DFT results

## Cu2Ac2Se (R-3m, no. 166)
r2SCAN results
total magnetic moment per atom: 0.00 μ_B/atom

## PtB2S4 (I4/m, no. 87)
r2SCAN results
total magnetic moment per atom: 0.00 μ_B/atom

## In5Na3Si8O24 (C2, no. 5)
r2SCAN+rVV10 results
total magnetic moment per atom: 0.00 μ_B/atom

## AlSbO4 (Pnc2, no. 30)
HSE06 results
total magnetic moment per atom: 0.00 μ_B/atom

## MnBi2Te4 (R-3m, no. 166)
r2SCAN+rVV10 results
total magnetic moment per atom: 0.00 μ_B/atom

## ZnCu2SiO4 (C222, no. 21)
HSE06 results
total magnetic moment per atom: 0.00 μ_B/atom

## SrBa2SbN (Cmcm, no. 63)
r2SCAN+rVV10 results
total magnetic moment per atom: 0.00 μ_B/atom

## ZnBeLi2As2 (P-4m2, no. 115)
r2SCAN results
total magnetic moment per atom: 0.00 μ_B/atom

## La2Rh3Cd (P-3m1)
PBE results
total magnetic moment per atom: 0.00 μ_B/atom

## YBrCl4 (P2_1/m, no. 11)
r2SCAN+rVV10 results
total magnetic moment per atom: 0.00 μ_B/atom

## LiMg2Ga (Fm-3m)
r2SCAN results
total magnetic moment per atom: 0.00 μ_B/atom

## Y3V2N6 (I4/mmm)
PBEsol results
total magnetic moment per atom: 0.00 μ_B/atom

## Ba2ZnBr6 (Fm-3m)
r2SCAN results
total magnetic moment per atom: 0.00 μ_B/atom

## Cu3Ca2NaSb3 (P-6m2, no. 187)
r2SCAN results
total magnetic moment per atom: 0.00 μ_B/atom

## Cu4Pr2CaP4 (P-3m1, no. 164)
r2SCAN results
remark: 4f moments left out
total magnetic moment per atom: 0.00 μ_B/atom

## InNbTi2 (P4/mmm, no. 123)
r2SCAN results
remark: the magnetic order is undecided
total magnetic moment per atom: 0.00 μ_B/atom

## RbSb4F13 (I-4)
r2SCAN results
total magnetic moment per atom: 0.00 μ_B/atom

## CuNaTe (P4/nmm, no. 129)
r2SCAN results
total magnetic moment per atom: 0.00 μ_B/atom

## LiBeH6B (P1, no. 1)
PBE results
total magnetic moment per atom: 0.00 μ_B/atom

## RhMgH (P4/mmm, no. 123)
r2SCAN results
total magnetic moment per atom: 0.00 μ_B/atom

## ZnMg2As2 (P3m1, no. 156)
HSE06 results
total magnetic moment per atom: 0.00 μ_B/atom

## BaP2O6 (Pna2_1, no. 33)
r2SCAN results
total magnetic moment per atom: 0.00 μ_B/atom

## Rb4HCl2 (R-3m, no. 166)
r2SCAN+rVV10 results
total magnetic moment per atom: 0.00 μ_B/atom

## TlKF2 (P4mm, no. 99)
r2SCAN results
total magnetic moment per atom: 0.00 μ_B/atom

## LaB2N (Cmmm)
r2SCAN results
total magnetic moment per atom: 0.00 μ_B/atom

## K3Ta3O6(BO3)2 (P-62m)
r2SCAN+rVV10 results
total magnetic moment per atom: 0.00 μ_B/atom

## Pa3Co4Ni2Ga5 (Immm)
r2SCAN results
total magnetic moment per atom: 0.00 μ_B/atom

## Ta2HS4 (P-6m2)
r2SCAN+rVV10 results
remark: the magnetic order is undecided
total magnetic moment per atom: 0.10 μ_B/atom

## 1T-TiSe2 (P-3m1)
PBEsol results
total magnetic moment per atom: 0.00 μ_B/atom

## PtSrSb (P-6m2, no. 187)
r2SCAN+rVV10 results
total magnetic moment per atom: 0.00 μ_B/atom

## γ-K2CO3
r2SCAN results
total magnetic moment per atom: 0.00 μ_B/atom

## LiSi2N3 (Cmc2_1, no. 36)
HSE06 results
total magnetic moment per atom: 0.00 μ_B/atom